tetragonal Cd5OTe4 (I-4m2, no. 119); RS-DDH; calculated E_gap 1.1 eV
TeP2O6F2 (P-3), +1% biaxial strain in the (0001) plane; HSE06+D3; calculated E_gap 5.0 eV
1T-SnSe2 (P-3m1), +2.25% shear strain between [11-20] and [0001]; SCAN0; calculated E_gap 2.2 eV [measured: SnSe2 (P-3m1): band gap 1.0 eV (n-type)]
CsKHgTe (F-43m); AM05; calculated E_gap 2.1 eV
rhombohedral MgY2SiO6 (R-3, no. 148); DFT-HSE06; calculated E_gap 6.9 eV
GeSi3 (Cmcm); DFT-r2SCAN; calculated E_gap 0.7 eV
monoclinic Ag2SeS (Cm, no. 8); HISS (remark: doubtful: it relaxed to a cell whose proportions differ from the given one's by over 8%); calculated E_gap 0.0 eV
tetragonal ZrV2N (P4/nmm, no. 129), fixed ZrTa2N cell; DFT-r2SCAN; calculated E_gap 0.0 eV
orthorhombic AgSn2 (Pnnm, no. 58); DFT (LDA); calculated E_gap 0.0 eV
KNa3Te2 (P-4m2), on the lattice of KNa3Se2; DFT-r2SCAN; calculated E_gap 3.2 eV
cubic ScHgZnAl (F-43m, no. 216); WC; calculated E_gap 0.0 eV
rhombohedral ScGaZnO4 (R3m, no. 160), fixed InGaZnO4 cell; DFT-HSE06; calculated E_gap 4.0 eV
orthorhombic PbMg3SeTe3 (Pmm2, no. 25); DFT-HSE06; calculated E_gap 1.9 eV
monoclinic Mg2Cd (C2/c, no. 15); DFT-HSE06; calculated E_gap 0.0 eV
rhombohedral MgCaS2 (R-3m, no. 166); DD-PBE0; calculated E_gap 4.2 eV
CsBeBrCl2 (Cc); r2SCANh; calculated E_gap 6.5 eV
rhombohedral SnB2TiO6 (R-3, no. 148), (11-20) plane strained biaxially by -0.8%; DFT-HSE06; calculated E_gap 3.1 eV
tetragonal HfAlC2 (P4/mmm, no. 123), ε_[001] = +2.4%, uniaxial; HISS; calculated E_gap 0.0 eV
monoclinic Ca2Pb3O8 (C2/m, no. 12), under 15 GPa pressure; DFT (LDA); calculated E_gap 1.4 eV
tetragonal Cd3ZnSe4 (I-42m, no. 121); r2SCAN+rVV10; calculated E_gap 1.1 eV
cubic Ga4Sb3P (P-43m, no. 215), ε_[111] = -4.5%, uniaxial; AM05+SOC; calculated E_gap 0.0 eV
tetragonal Zr2FeZn (P4/mmm, no. 123); PBEsol+SOC; calculated E_gap 0.0 eV
orthorhombic TaWNb (Amm2, no. 38); DFT-HSE06; calculated E_gap 0.0 eV
monoclinic AuAlS2 (C2/c, no. 15), under biaxial strain of +1.5% in the (001) plane, other dimensions fixed; DFT-HSE06; calculated E_gap 1.6 eV
h-BN-type ZnO (P63/mmc); r2SCAN+rVV10; calculated E_gap 1.4 eV [measured: ZnO (P63mc): band gap 3.25 eV (direct)]
tetragonal BaScSiF (P4/nmm, no. 129), (100) plane strained biaxially by +0.75%; DFT-HSE06 (remark: doubtful: the k-points may have missed a band edge, or a crossing of bands); calculated E_gap 1.4 eV
orthorhombic Ta5V (Cmmm, no. 65), under biaxial strain of +2.25% in the (010) plane, other dimensions fixed; DFT-HSE06; calculated E_gap 0.0 eV
2H-MoTe2, ε_[1-100] = -1.5%, uniaxial; DFT-HSE06; calculated E_gap 1.2 eV [measured: unstrained MoTe2 (P63/mmc): band gap 1.0 eV (single crystal, resistivity versus temperature)]
orthorhombic WMoIrCo (Pmmm, no. 47), fixed WMoIrPt cell; r2SCAN+rVV10; calculated E_gap 0.0 eV
Zr2CO (R3m); DFT-HSE06; calculated E_gap 0.0 eV
orthorhombic Cs4K2Rb2Se3S (Fmm2, no. 42); GAM; calculated E_gap 1.4 eV
tetragonal Fr2NbSeBr5 (I4mm, no. 107); DFT-HSE06; calculated E_gap 2.4 eV